Simulation summary

PBEsol run on CoPdNi5(11-20) slab (R3m, #160), 5.0 Å film finished: mean nearest-neighbour (NN) spacing = 2.377 Å, separation of the film's two opposite outermost atomic planes = 4.235 Å, closest atom–atom distance = 2.318 Å
r²SCAN run on Y2PTe (R-3m), (11-20) surface, 6.1 Å film finished: mean nearest-neighbour (NN) spacing = 2.840 Å, separation of the film's two opposite outermost atomic planes = 4.572 Å, closest atom–atom distance = 2.702 Å
r²SCAN run on HfTi2Sb(001) slab (Cmcm, #63), 7.8 Å film finished: mean nearest-neighbour (NN) spacing = 2.790 Å, separation of the film's two opposite outermost atomic planes = 6.538 Å, closest atom–atom distance = 2.660 Å
r²SCAN run on CoPdNi2(110) slab (P4/mmm, #123), 7.3 Å film finished: mean nearest-neighbour (NN) spacing = 2.426 Å, separation of the film's two opposite outermost atomic planes = 5.842 Å, closest atom–atom distance = 2.365 Å
r²SCAN run on CrB-type manganese monoboride(100) slab, 4.4 Å film finished: mean nearest-neighbour (NN) spacing = 1.951 Å, separation of the film's two opposite outermost atomic planes = 3.035 Å, closest atom–atom distance = 1.708 Å
PBEsol run on Fe4Pd4Ni5(100) slab (I4/m, #87), 14.0 Å film finished: mean nearest-neighbour (NN) spacing = 2.452 Å, separation of the film's two opposite outermost atomic planes = 13.12 Å, closest atom–atom distance = 2.328 Å
r²SCAN run on NiAg8(110) slab (I4/mmm, #139), 6.0 Å film finished: mean nearest-neighbour (NN) spacing = 2.776 Å, separation of the film's two opposite outermost atomic planes = 3.931 Å, closest atom–atom distance = 2.765 Å
r²SCAN run on MoPd2Si3(010) slab (Pmc2_1, #26), 18.3 Å film finished: mean nearest-neighbour (NN) spacing = 2.435 Å, separation of the film's two opposite outermost atomic planes = 16.98 Å, closest atom–atom distance = 2.374 Å